First-principles data

CdSnBi₂(110) in I4̄2d, film 4.7 angstroms in thickness
functional: DFT (PBEsol)
CBM depth below vacuum: 4.10 eV

Ca₃Ta₃WN₈ in R3̄m, C-on-N substitution (CN) (6-fold site), on 1 of 16 sublattice sites
functional: r2SCAN meta-GGA
density of states N(E) averaged over approximately EF ± 0.4 eV: 0.349 states/eV per atom